Relaxed structures from a DFT study of interstitial Al at the Si core of the 90° Shockley partial in SiC (F-43m)

They can include metastable forms and reference structures, such as a clean host or a free molecule. Learned potentials proposed many of the starting structures, and made any amorphous part.

The defect in the dipole's cell (AlC288Si288, charge -3), relaxed in r2SCAN:
577
Lattice="15.0888 -15.1411 0.0158 16.9147 15.1411 -0.0209 0 0 12.3218" pbc="T T T"
C 12.05 -10.413 0.012
Si 13.831 -9.773 0.01
C 8.432 -7.89 0.02
C 13.82 -7.882 0.012
Si 15.605 -7.25 0.008
Si 10.233 -7.231 0.011
C 15.649 -5.363 0.01
C 20.923 -5.382 0.006
C 10.255 -5.317 0.014
Si 22.692 -4.785 0.02
Si 6.548 -4.712 0.011
Si 12.095 -4.699 0.029
Si 17.436 -4.73 0.005
C 22.752 -2.9 0.023
C 27.833 -2.917 0.005
C 17.563 -2.844 0
C 2.591 -0.308 0.018
C 14.367 -0.293 -0.003
C 16.312 2.223 -0.006
C 27.263 2.159 0.004
Si 29.036 2.834 -0.007
C 18.16 4.738 -0.002
C 23.548 4.68 0.028
C 12.877 4.782 0.001
Si 25.348 5.332 0.005
Si 14.638 5.386 0
Si 19.949 5.351 0.003
C 9.332 7.244 -0.007
C 19.949 7.248 0
C 14.63 7.262 0.003
Si 11.095 7.852 0.015
Si 16.391 7.889 -0.003
Si 21.734 7.878 0.008
C 11.071 9.715 0.045
C 16.341 9.775 -0.008
C 21.682 9.775 -0.008
Si 12.814 10.355 0.003
Si 18.101 10.407 -0.012
Si 10.96 0.503 0.144
Si 23.542 2.758 0.062
Si 24.517 -2.323 0.169
C 25.057 -0.498 0.602
Si 8.843 0.554 1.05
C 26.588 -0.494 1.315
C 8.763 -3.006 1.437
Si 9.845 -1.619 1.442
C 8.437 2.348 1.435
C 13.044 -12.934 1.545
Si 14.806 -12.292 1.548
C 14.732 -10.405 1.549
C 20.026 -10.371 1.529
Si 16.5 -9.768 1.546
C 16.487 -7.885 1.548
C 21.769 -7.885 1.536
Si 23.538 -7.294 1.547
Si 18.257 -7.247 1.544
C 7.446 -5.402 1.549
C 18.292 -5.369 1.546
Si 20.063 -4.75 1.546
Si 9.243 -4.736 1.528
C 20.159 -2.868 1.54
C 3.738 -2.827 1.541
Si 16.737 -2.198 1.543
C 22.182 -0.38 1.49
C 16.979 -0.311 1.527
Si 18.789 0.314 1.498
Si 30.163 0.314 1.508
C 3.249 2.226 1.528
C 18.978 2.202 1.528
C 13.722 2.293 1.538
Si 20.8 2.8 1.532
Si 4.976 2.898 1.509
Si 15.479 2.884 1.539
Si 10.209 2.951 1.499
C 20.841 4.7 1.542
C 26.242 4.667 1.54
C 10.219 4.803 1.528
C 15.516 4.763 1.54
Si 6.693 5.398 1.502
Si 11.991 5.386 1.539
Si 17.287 5.376 1.539
C 17.281 7.264 1.539
Si 13.74 7.874 1.544
Si 19.056 7.886 1.539
C 13.699 9.751 1.547
C 19.003 9.78 1.533
Si 15.445 10.394 1.534
Si 20.776 10.416 1.531
C 15.348 12.28 1.521
Si 17.083 12.929 1.519
C 16.872 14.822 1.513
Si 11.126 -9.797 1.554
C 11.126 -7.884 1.552
Si 7.495 -7.276 1.559
Si 12.926 -7.248 1.554
C 12.977 -5.351 1.559
C 23.534 -5.446 1.558
Si 25.281 -4.838 1.623
Si 14.786 -4.723 1.554
C 14.932 -2.83 1.557
Si 21.926 -2.268 1.554
Si 26.955 -2.33 1.553
Si 5.508 -2.176 1.552
Si 11.898 -2.008 1.619
C 5.3 -0.27 1.585
C 11.965 -0.12 1.608
Si 3.461 0.338 1.553
Si 13.66 0.427 1.566
Si 26.264 2.732 1.552
Si 22.641 5.313 1.568
C 11.981 7.249 1.553
C 22.628 7.215 1.55
C 25.257 -2.995 1.713
C 24.385 2.11 1.656
Si 23.922 0.235 1.867
C 9.217 -0.29 2.738
C 29.268 -0.336 3.007
Si 21.351 0.271 3.021
Si 27.394 0.267 2.962
C 11.046 2.287 3.045
Si 7.583 2.935 2.99
C 7.577 4.793 3.038
C 15.705 -12.926 3.086
Si 17.457 -12.287 3.086
C 12.046 -10.421 3.09
C 17.389 -10.404 3.084
Si 13.828 -9.777 3.089
Si 19.144 -9.761 3.078
C 8.432 -7.89 3.097
C 13.819 -7.887 3.092
C 19.126 -7.89 3.082
Si 15.604 -7.252 3.089
Si 20.888 -7.274 3.078
Si 10.232 -7.223 3.09
C 15.65 -5.365 3.093
C 20.899 -5.417 3.085
C 10.253 -5.292 3.076
Si 22.661 -4.844 3.092
Si 6.564 -4.688 3.091
Si 12.104 -4.698 3.097
Si 17.436 -4.729 3.088
C 22.677 -3.018 3.089
C 27.835 -2.904 3.1
C 6.362 -2.766 3.125
C 17.561 -2.845 3.089
Si 2.821 -2.207 3.088
Si 14.159 -2.191 3.15
Si 19.341 -2.219 3.081
C 2.603 -0.311 3.08
C 14.382 -0.297 3.127
C 19.568 -0.332 3.06
Si 0.808 0.323 3.066
Si 16.166 0.329 3.099
Si 10.962 0.42 3.069
C 16.318 2.222 3.08
C 21.668 2.159 3.097
C 27.238 2.164 3.065
C 5.829 2.324 3.055
Si 18.108 2.842 3.076
Si 29.025 2.824 3.059
Si 12.825 2.881 3.068
C 18.163 4.736 3.079
C 23.545 4.679 3.129
C 12.856 4.755 3.08
Si 25.349 5.33 3.088
Si 9.339 5.395 3.066
Si 14.627 5.372 3.08
Si 19.953 5.35 3.083
C 9.33 7.25 3.079
C 14.622 7.251 3.084
C 19.952 7.25 3.081
Si 11.098 7.846 3.1
Si 16.387 7.883 3.08
Si 21.738 7.88 3.085
C 11.079 9.699 3.127
C 16.337 9.77 3.076
C 21.692 9.787 3.078
Si 12.813 10.357 3.092
Si 18.097 10.402 3.073
C 17.985 12.292 3.064
Si 14.448 12.917 3.054
C 12.36 -2.818 3.199
Al 8.276 -2.301 3.168
Si 6.019 0.46 3.178
Si 23.532 2.76 3.187
Si 24.353 -2.347 3.265
C 23.854 -0.515 3.728
Si 8.164 0.427 4.166
C 22.317 -0.5 4.406
C 26.732 -0.381 4.547
C 8.458 2.269 4.505
C 13.03 -12.938 4.621
Si 14.8 -12.298 4.625
C 14.728 -10.409 4.629
C 20.027 -10.374 4.621
Si 11.144 -9.776 4.631
Si 16.498 -9.771 4.625
C 11.135 -7.875 4.628
C 16.483 -7.888 4.628
C 21.771 -7.886 4.618
Si 18.252 -7.252 4.623
Si 23.538 -7.286 4.634
Si 7.535 -7.23 4.636
Si 12.931 -7.246 4.634
C 12.977 -5.357 4.639
C 18.287 -5.376 4.628
C 23.536 -5.431 4.643
C 7.529 -5.303 4.629
Si 20.058 -4.762 4.625
Si 9.367 -4.664 4.639
Si 14.788 -4.729 4.64
C 20.146 -2.891 4.624
C 3.72 -2.844 4.648
Si 21.909 -2.326 4.613
Si 26.949 -2.273 4.63
Si 5.474 -2.18 4.643
Si 16.75 -2.202 4.646
C 16.983 -0.316 4.636
Si 3.411 0.332 4.634
Si 13.477 0.342 4.644
Si 18.77 0.317 4.611
Si 30.141 0.311 4.567
C 3.249 2.226 4.613
C 13.655 2.229 4.615
C 18.969 2.209 4.621
Si 15.443 2.847 4.616
Si 20.786 2.822 4.624
Si 26.333 2.81 4.638
Si 4.982 2.895 4.605
Si 10.206 2.899 4.585
C 15.497 4.737 4.62
C 20.843 4.722 4.627
C 26.276 4.711 4.624
C 10.213 4.766 4.604
Si 22.646 5.34 4.649
Si 6.696 5.392 4.585
Si 11.984 5.37 4.623
Si 17.277 5.362 4.619
C 11.977 7.236 4.636
C 17.275 7.254 4.62
C 22.653 7.256 4.63
Si 13.738 7.865 4.626
Si 19.053 7.878 4.62
C 13.7 9.741 4.627
C 19.002 9.771 4.616
Si 15.443 10.394 4.615
Si 20.774 10.409 4.619
C 15.346 12.285 4.601
Si 17.083 12.93 4.602
C 16.872 14.824 4.579
Si 25.289 -4.829 4.683
C 25.272 -2.977 4.738
C 9.435 -2.771 4.688
C 14.968 -2.845 4.673
Si 11.317 -2.157 4.658
C 5.157 -0.294 4.659
C 11.6 -0.261 4.679
C 24.556 2.141 4.741
Si 24.987 0.262 4.953
C 7.843 -0.305 5.925
Si 8.336 -2.166 6.112
C 19.661 -0.336 6.108
C 29.35 -0.339 6.123
Si 6.06 0.344 6.148
Si 21.525 0.262 6.053
Si 27.559 0.266 6.08
C 5.877 2.243 6.128
C 21.7 2.162 6.139
C 11.08 2.342 6.144
Si 7.599 2.902 6.074
C 7.58 4.768 6.112
Si 9.341 5.38 6.142
Si 14.451 12.907 6.141
C 15.701 -12.926 6.166
Si 17.453 -12.286 6.164
C 12.049 -10.415 6.173
C 17.389 -10.4 6.164
Si 13.83 -9.775 6.172
Si 19.143 -9.747 6.154
C 8.437 -7.88 6.18
C 13.819 -7.885 6.175
C 19.131 -7.874 6.16
Si 15.604 -7.253 6.172
Si 20.899 -7.256 6.159
Si 10.239 -7.241 6.173
C 15.65 -5.37 6.179
C 20.923 -5.384 6.167
C 10.271 -5.343 6.168
Si 22.692 -4.786 6.181
Si 6.588 -4.697 6.171
Si 12.091 -4.714 6.176
Si 17.436 -4.732 6.172
C 22.754 -2.901 6.184
C 27.83 -2.919 6.166
C 6.503 -2.808 6.164
C 12.214 -2.821 6.181
C 17.572 -2.848 6.18
Si 2.827 -2.202 6.178
Si 14.059 -2.199 6.179
Si 19.355 -2.218 6.161
C 2.598 -0.31 6.18
C 14.317 -0.312 6.17
Si 0.797 0.322 6.157
Si 16.117 0.323 6.157
C 16.294 2.214 6.159
C 27.262 2.158 6.166
Si 18.093 2.843 6.157
Si 23.543 2.761 6.226
Si 29.035 2.834 6.154
Si 12.835 2.894 6.157
C 18.158 4.736 6.161
C 23.55 4.685 6.191
C 12.867 4.763 6.163
Si 25.348 5.337 6.168
Si 14.63 5.374 6.162
Si 19.951 5.355 6.165
C 9.331 7.237 6.155
C 14.626 7.253 6.166
C 19.958 7.254 6.163
Si 11.094 7.848 6.178
Si 16.388 7.884 6.16
Si 21.747 7.888 6.168
C 11.069 9.711 6.207
C 16.341 9.772 6.157
C 21.711 9.789 6.156
Si 12.812 10.352 6.165
Si 18.102 10.406 6.155
C 17.988 12.297 6.151
Si 24.517 -2.323 6.33
Si 10.934 0.491 6.292
C 25.057 -0.498 6.763
Si 8.829 0.486 7.309
C 26.588 -0.494 7.476
C 9.409 -2.74 7.639
C 8.454 2.304 7.609
C 13.044 -12.934 7.705
Si 14.806 -12.292 7.707
C 14.732 -10.406 7.71
C 20.027 -10.372 7.681
Si 11.127 -9.8 7.716
Si 16.5 -9.77 7.705
C 11.126 -7.89 7.717
C 16.487 -7.888 7.709
C 21.77 -7.89 7.691
Si 18.257 -7.25 7.703
Si 23.537 -7.297 7.707
Si 7.539 -7.227 7.722
Si 12.924 -7.248 7.717
C 12.965 -5.351 7.724
C 18.294 -5.374 7.707
C 23.534 -5.448 7.718
C 7.539 -5.296 7.712
Si 20.064 -4.752 7.707
Si 9.367 -4.664 7.685
Si 14.773 -4.728 7.717
C 20.167 -2.871 7.703
C 3.796 -2.812 7.711
C 14.895 -2.838 7.723
Si 21.93 -2.269 7.716
Si 26.954 -2.33 7.714
Si 5.594 -2.15 7.721
Si 11.349 -2.155 7.708
Si 16.714 -2.204 7.707
C 22.186 -0.381 7.652
C 5.326 -0.261 7.746
C 16.96 -0.317 7.69
Si 3.471 0.34 7.708
Si 13.52 0.326 7.725
Si 18.779 0.313 7.659
Si 30.161 0.314 7.668
C 3.256 2.227 7.683
C 13.659 2.221 7.7
C 18.975 2.204 7.689
Si 26.264 2.734 7.713
Si 15.438 2.847 7.701
Si 20.801 2.807 7.694
Si 4.982 2.898 7.662
Si 10.206 2.937 7.678
C 15.497 4.738 7.702
C 20.851 4.714 7.704
C 26.243 4.669 7.701
C 10.217 4.79 7.693
Si 22.655 5.335 7.729
Si 6.696 5.391 7.655
Si 11.987 5.375 7.703
Si 17.277 5.366 7.7
C 11.979 7.24 7.715
C 17.282 7.26 7.701
C 22.66 7.257 7.711
Si 13.737 7.869 7.706
Si 19.063 7.891 7.701
C 13.697 9.746 7.708
C 19.021 9.788 7.695
Si 15.442 10.393 7.696
Si 20.803 10.431 7.695
C 15.342 12.279 7.683
Si 17.075 12.929 7.681
C 16.87 14.822 7.671
Si 25.28 -4.839 7.784
C 11.771 -0.297 7.754
C 24.387 2.111 7.817
C 25.256 -2.996 7.873
Si 23.924 0.236 8.029
C 9.1 -0.277 9.053
Si 27.394 0.267 9.122
C 15.705 -12.925 9.244
Si 17.457 -12.285 9.243
C 17.389 -10.403 9.243
Si 19.145 -9.76 9.234
C 19.127 -7.89 9.24
Si 15.604 -7.254 9.249
Si 20.889 -7.274 9.234
C 20.901 -5.418 9.244
C 10.252 -5.305 9.249
Si 17.434 -4.734 9.245
C 17.561 -2.851 9.238
C 6.613 -2.67 9.249
Si 2.826 -2.2 9.234
Si 19.34 -2.221 9.236
Si 8.602 -2.11 9.2
C 2.602 -0.306 9.23
C 19.568 -0.334 9.214
C 29.267 -0.335 9.167
Si 0.807 0.325 9.221
Si 16.128 0.322 9.246
Si 21.35 0.272 9.178
C 11.023 2.239 9.215
C 16.303 2.214 9.237
C 27.239 2.164 9.225
C 5.816 2.352 9.216
Si 18.1 2.841 9.232
Si 29.025 2.823 9.22
Si 7.579 2.94 9.16
Si 12.8 2.852 9.236
C 12.847 4.736 9.243
C 18.164 4.738 9.238
C 7.576 4.797 9.192
Si 25.349 5.335 9.248
Si 9.339 5.396 9.228
Si 14.619 5.36 9.242
Si 19.959 5.36 9.243
C 14.62 7.244 9.244
C 9.33 7.251 9.239
C 19.969 7.267 9.24
Si 16.386 7.88 9.239
Si 21.762 7.908 9.246
C 16.34 9.769 9.234
C 21.743 9.831 9.236
Si 18.101 10.405 9.23
C 17.988 12.295 9.214
Si 14.445 12.917 9.214
C 12.046 -10.422 9.252
Si 13.828 -9.777 9.25
C 8.436 -7.881 9.261
C 13.818 -7.886 9.254
Si 10.233 -7.226 9.254
C 15.648 -5.37 9.252
Si 22.662 -4.844 9.252
Si 12.077 -4.696 9.266
Si 6.639 -4.632 9.259
C 22.68 -3.019 9.25
C 27.833 -2.904 9.261
C 12.165 -2.799 9.292
Si 14.039 -2.19 9.264
C 14.322 -0.307 9.275
Si 10.881 0.347 9.259
Si 6.002 0.497 9.349
C 21.669 2.161 9.255
Si 23.533 2.763 9.346
C 23.548 4.686 9.289
Si 11.097 7.845 9.26
C 11.079 9.698 9.287
Si 12.811 10.357 9.252
Si 24.355 -2.347 9.427
C 23.855 -0.515 9.889
Si 8.086 0.511 10.39
C 22.317 -0.5 10.564
C 26.733 -0.381 10.707
Si 30.141 0.311 10.727
C 8.438 2.323 10.698
Si 6.691 5.403 10.742
C 16.873 14.825 10.736
C 13.03 -12.938 10.781
Si 14.8 -12.297 10.785
C 14.729 -10.409 10.79
C 20.022 -10.362 10.782
Si 11.144 -9.775 10.793
Si 16.499 -9.772 10.786
C 11.134 -7.873 10.792
C 16.484 -7.889 10.789
C 21.77 -7.878 10.775
Si 18.254 -7.254 10.783
Si 23.538 -7.283 10.794
Si 7.534 -7.228 10.804
Si 12.929 -7.24 10.794
C 18.288 -5.378 10.787
C 23.537 -5.428 10.804
C 7.527 -5.302 10.801
C 12.968 -5.346 10.8
Si 20.059 -4.764 10.783
Si 25.29 -4.827 10.843
Si 9.346 -4.656 10.801
Si 14.781 -4.726 10.791
C 20.145 -2.892 10.78
C 3.735 -2.834 10.759
C 14.942 -2.842 10.773
C 9.368 -2.743 10.799
Si 21.908 -2.326 10.771
Si 26.95 -2.272 10.791
Si 16.737 -2.202 10.774
Si 5.49 -2.15 10.756
C 5.132 -0.276 10.812
C 16.978 -0.315 10.775
Si 3.396 0.337 10.79
Si 13.472 0.345 10.811
Si 18.768 0.317 10.759
C 3.239 2.231 10.772
C 13.66 2.23 10.778
C 18.969 2.209 10.774
Si 15.444 2.849 10.776
Si 20.786 2.823 10.78
Si 26.334 2.81 10.797
Si 4.966 2.912 10.767
Si 10.206 2.902 10.754
C 15.499 4.739 10.78
C 20.844 4.723 10.786
C 26.276 4.711 10.783
C 10.213 4.772 10.763
Si 22.646 5.342 10.809
Si 11.983 5.371 10.784
Si 17.279 5.364 10.778
C 11.979 7.238 10.795
C 17.279 7.256 10.778
C 22.654 7.259 10.793
Si 13.739 7.866 10.785
Si 19.057 7.883 10.778
C 13.7 9.742 10.785
C 19.008 9.777 10.769
Si 15.444 10.395 10.773
Si 20.782 10.42 10.769
C 15.345 12.286 10.758
Si 17.082 12.931 10.754
C 25.272 -2.976 10.9
Si 11.293 -2.132 10.871
C 11.61 -0.254 10.863
C 24.556 2.142 10.901
Si 24.987 0.262 11.113
C 7.762 -0.257 12.083
Si 8.134 -2.173 12.211
Si 21.524 0.261 12.209
Si 27.561 0.266 12.241
Si 7.572 2.945 12.243
C 15.698 -12.926 12.327
Si 17.449 -12.284 12.327
C 17.389 -10.398 12.327
Si 19.143 -9.744 12.319
C 19.132 -7.872 12.324
Si 20.899 -7.254 12.321
C 6.361 -2.817 12.269
C 12.322 -2.811 12.315
Si 2.824 -2.201 12.318
Si 14.132 -2.186 12.304
Si 19.351 -2.217 12.312
C 19.658 -0.335 12.261
C 29.352 -0.338 12.284
Si 0.794 0.322 12.318
Si 16.149 0.332 12.305
Si 6.017 0.375 12.311
C 21.699 2.16 12.297
C 5.85 2.269 12.291
C 11.107 2.367 12.296
Si 18.103 2.846 12.313
Si 12.854 2.918 12.314
C 7.569 4.8 12.274
Si 9.339 5.389 12.301
C 17.988 12.297 12.297
Si 14.454 12.908 12.301
